Computed values

When HfTiN (space group P2/m, #10) is calculated with DFT-LDA, the density of states within about 0.4 eV of the Fermi energy is 0.715 states/eV per atom.
When HfTiGe (space group P4/nmm, #129) is calculated with rSCAN, the density of states within about 0.4 eV of the Fermi energy is 0.729 states/eV per atom.
When Ta2Mo3W3 (space group Pmmm) (1 + 1 superlattice) is calculated with DFT (PBEsol), the density of states within about 0.4 eV of the Fermi energy is 0.447 states/eV per atom.
When Cr$_{10}$SnGe (space group Cmmm, #65) (1 + 1 superlattice) is calculated with MGGAC, the density of states within about 0.4 eV of the Fermi energy is 0.589 states/eV per atom.
We ran r2SCAN-L on CdZn$_{2}$Sb$_{2}$ (space group P$\bar{3}$m1, #164) and found that its density of states within about 0.4 eV of the Fermi energy is 0.269 states/eV per atom.
We ran r2SCAN meta-GGA on Hf6GeBi2 (space group P-6) and found that its density of states within about 0.4 eV of the Fermi energy is 0.625 states/eV per atom.
We ran r2SCAN meta-GGA on AlGa (space group C2/m, #12) (2 + 2 superlattice) and found that its density of states within about 0.4 eV of the Fermi energy is 0.348 states/eV per atom.
We ran TASK on AlB2-type WB2 (space group P6/mmm) and found that its density of states within about 0.4 eV of the Fermi energy is 0.409 states/eV per atom.